DFT results

tetragonal MgZr2Si in P4/mmm, #123 was studied in MS2, where its formation enthalpy equals -0.25 eV per atom.
Within r2SCAN, rhombohedral Rh4Bi4SeS3 in R3, #146 is found to have a hole eff. mass (directional harmonic avg.) of 0.366 m_e, a maximum zone-centre phonon frequency ω_max of the modelled cell of 305.4 1/cm and an energy relative to the composition-weighted average of RhBiSe and RhBiS in their P213 forms of 6.535 meV atom⁻¹.
Within MACE-MPA-0 (machine-learned potential), NaTiSe2 in I-4m2 is found to have a V/N of 24.7 Å3/atom.
Within rSCAN, trigonal Sn4Si3C in P3m1, #156 ((0001) in-plane biaxial strain of +0.75%) is found to have a D(E) averaged from about 0.2 eV below to about 0.2 eV above EF of 0.084 states/eV per atom.